Calculated properties

With DFT-r2SCAN, we obtain for trigonal Y2MgAg3 (P-3m1, no. 164) a partial DOS of Y 4d states at EF per eV and Y atom of 1.14 and a partial DOS of Ag 4d states at EF per eV and Ag atom of 0.057. Calculations on rhombohedral Fe4Co8Ga3Si (R-3m, no. 166) with DFT-r2SCAN yield a partial DOS of Fe 3d states at EF per eV and Fe atom of 0.10, a partial DOS of Co 3d states at EF per eV and Co atom of 0.24, a partial DOS of Ga 4s states at EF per eV and Ga atom of 0.031, a partial DOS of Ga 4p states at EF per eV and Ga atom of 0.19 and a partial DOS of Si 3p states at EF per eV and Si atom of 0.20.